Calculated properties

1. a-Ga-Zn-O (cation ratio Ga:Zn = 1:2), 11 O atoms (those within 4 Å of the defect) at an O vacancy holding one H (charge +1; as H on metal; the missing O was bonded to 1 Ga and 3 Zn; nearest metals Ga at 1.9 Å, Zn at 2.0 Å, Zn at 2.5 Å, Zn at 2.6 Å and Zn at 3.5 Å): r2SCAN (remark: not checked against measurements; a learned potential made the glass; without the cell's charged background, about 0.2 eV higher per unit of positive charge) mean initial-state O 1s core-level shift (CLS) in binding energy vs. the same atoms without the defect 0.02 eV
2. Si [#227], Mo on Si's site at the 30° Shockley partial, Burgers vector 1/6⟨112⟩, line along ⟨110⟩, glide plane (111), core structure: glide set, with its core atoms paired along the line, one defect per 15.4 Å of line: HSE06 on r²SCAN geometries (remark: the same calculation in r2SCAN missed its lab check) segregation energy to the dislocation for charge state 0, sign chosen so that positive means attraction 0.47 eV, segregation energy to the dislocation for charge state -1, sign chosen so that positive means attraction 0.85 eV
3. vacant O site near the interface of orthorhombic-phase Hf0.5Zr0.5O2(100) on amorphous Al2O3, 4.2 Å into the amorphous Al2O3 from interface 1, at a site bonded to 3 Al, Fermi level at the VBM of orthorhombic Hf0.5Zr0.5O2, against O2 molecules: HSE06 (remark: one site in one model; not checked against measurements) formation energy of the +1 charge state 2.94 eV, formation energy of the 0 charge state 6.55 eV
4. gas-phase dissociative ionization e⁻ + Sn(hmds)(OH) → Sn(hmds) + OH⁺ + 2 e⁻, hmds: bis(trimethylsilyl)amido: B2GP-PLYP-D3(BJ)//ωB97X-D3(BJ) (remark: not checked against measurements) thermochemical threshold at 0 K 16.93 eV
5. cubic In2O3, substitutional Au impurity at the In site (AuIn), charge +1, spin 1/2, on the In site with 6 O at a mean 2.18 Å, about Ci symmetry, nucleus: In with 6 O at 2.11 to 2.23 Å, 3.84 Å from the atom with the most spin, mean of 2 alike: r²SCAN on HSE06 geometries (remark: this charge is never the stable one) ¹¹⁵In nuclear quadrupole coupling constant -132 MHz, local spin population from Voronoi analysis 0.001 electrons
6. monoclinic Ga2O3, substitutional K impurity at the Ga site (KGa), on the Ga site with 6 O neighbours at a mean 2.00 Å, net spin 0 μB at charge 0 and 1 μB at charge -1: HISS (remark: a lower electronic state was found; one charge is never the lowest (negative U); one vibration describes it poorly; from an extrapolated curve; such values missed their lab check) electron–phonon coupling strength (Huang–Rhys factor) in charge state -1, from the geometry of charge state 0 130
7. loss of one O atom from adsorbed N2O to the Mo(110) surface, leaving N2* and O*, at a N(CH3)2 precoverage of 4.5 per nm², 1.12 nm² cell: harmonic transition-state theory on RPBE//rev-vdW-DF2 (remark: the barrier may be far too high, as the path may not begin at the reactant's lowest pose; the barrier may be far too high, as the top wasn't joined to the reactant; any barrier to entering the layer is left out; no saddle, as the path falls straight to the products) log₁₀ of the reaction probability per gas-surface collision at 300 °C, without blocking by the layer -0.5
8. hydroxylated α-Al2O3(0001) slab carrying 15.3 bridging OH groups per square nanometer of surface, O atom (in a molecule with no bond to the surface; bonded to C and Si; one of 3 alike) of intact adsorbed (3-aminopropyl)triethoxysilane, coverage 0.73 per nm²: r²SCAN on r²SCAN+rVV10 geometries net Bader charge of the oxygen atom in the ground state -1.40 e, Bader charge on core-ionised O, counting the hole's positive charge -0.79 e, ΔN_Bader of the adsorbate (core-hole state minus ground state, overestimates charge transfer) 0.07, max–min spread in initial-state O 1s chemical shifts among like atoms 0.12 eV